Simulation summary

formula; case; functional; remark; result
reaction (CH3)2NNH2* → N(CH3)2* + NH2* on Ru(0001) precovered with 1.3 hfac per nm²; 1.59 nm² cell, hfac: hexafluoroacetylacetonate; harmonic transition-state theory on RPBE//rev-vdW-DF2; "any barrier to entering the layer is left out; may be too fast, as any rise to the separated fragments isn't counted"; log10 of the reaction probability per collision from the gas (300 °C, if the layer doesn't block it) -1.6
(Li, Ti)-codoped w-GaN with Li on 12.5% and Ti on 25% of cation sites; zero stress, one Ga30Ti12Li6N48 SQS supercell, coherent switching path through the planar layered-hexagonal structure; LDA; "the same calculation in r2SCAN+rVV10 missed its lab check; real films switch at far lower fields"; "intrinsic coercive field from the path's steepest slope (forward) 13.8 MV/cm; intrinsic coercive field from the path's steepest slope (backward) 15.7 MV/cm"